First-principles data

Crystal  Space group  Theory  Remark  Result
CdSiSbAs  I212121, orthorhombic  DFT-r2SCAN  -  density 5.160 g/cm³; mean distance to the nearest neighbour 2.517 Å; lattice constant a 6.074 Å; lattice constant b 6.208 Å; lattice constant c 11.51 Å; mean distance from the Sb site to its 2 nearest neighbours 2.575 Å
PtGe6Se3Te4  R3m, rhombohedral  r²SCAN+rVV10  -  density 6.687 g/cm³; mean distance to the nearest neighbour 2.709 Å; lattice constant a 4.024 Å; lattice constant c 73.21 Å; mean distance from the Pt site to its 6 nearest neighbours 2.783 Å
YNi2O6  P-31m  DFT-r2SCAN  -  density 5.129 g/cm³; mean distance to the nearest neighbour 1.889 Å; lattice constant a 4.810 Å; lattice constant c 4.883 Å; mean distance from the Ni site to its 6 nearest neighbours 1.841 Å
Sn5Ge10C  P3m1, trigonal  DFT-r2SCAN  -  density 5.491 g/cm³; mean distance to the nearest neighbour 2.467 Å; lattice constant a 4.122 Å; lattice constant c 27.37 Å; mean distance from the C site to its 4 nearest neighbours 2.333 Å
MgMn2B2  I4/mmm, tetragonal  DFT-PBEsol  -  density 5.267 g/cm³; mean distance to the nearest neighbour 2.073 Å; lattice constant a 3.300 Å; lattice constant c 9.022 Å; mean distance from the Mn site to its 4 nearest neighbours 2.136 Å
In4N2PAs  Aem2, orthorhombic  DFT-r2SCAN  -  density 5.975 g/cm³; mean distance to the nearest neighbour 2.280 Å; lattice constant a 7.873 Å; lattice constant b 7.769 Å; lattice constant c 10.78 Å
V3Pd2Pt  P4/mmm, tetragonal  DFT-r2SCAN  -  density 11.15 g/cm³; mean distance to the nearest neighbour 2.673 Å; lattice constant a 2.673 Å; lattice constant c 11.69 Å; mean distance from the Pd site to its 12 nearest neighbours 2.702 Å
MgHgGe2P4  I-4, tetragonal  DFT-r2SCAN  -  density 4.631 g/cm³; mean distance to the nearest neighbour 2.386 Å; lattice constant a 5.735 Å; lattice constant c 10.77 Å; mean distance from the Ge site to its 4 nearest neighbours 2.334 Å
MnNi2Zn  R-3m, rhombohedral  DFT-r2SCAN  not the ground state  density 8.271 g/cm³; mean distance to the nearest neighbour 2.488 Å; lattice constant a 4.061 Å; lattice constant c 10.02 Å; mean distance from the Ni site to its 8 nearest neighbours 2.493 Å
Sc3Pd2Zn3Ga  P-6, hexagonal  DFT-r2SCAN  -  density 6.600 g/cm³; mean distance to the nearest neighbour 2.668 Å; lattice constant a 7.247 Å; lattice constant c 3.394 Å; mean distance from the Zn site to its 12 nearest neighbours 2.950 Å
Zn2ScAl3O8  Cm  DFT-r2SCAN  -  density 4.453 g/cm³; mean distance to the nearest neighbour 1.896 Å; lattice constant a 16.91 Å; lattice constant b 3.135 Å; lattice constant c 5.447 Å; β of the conventional cell 96.39 °
Zr3Ni4Zn2  C2/m, monoclinic  DFT-r2SCAN  -  density 7.767 g/cm³; mean distance to the nearest neighbour 2.492 Å; lattice constant a 7.998 Å; lattice constant b 4.416 Å; lattice constant c 7.933 Å; β of the conventional cell 102.7 °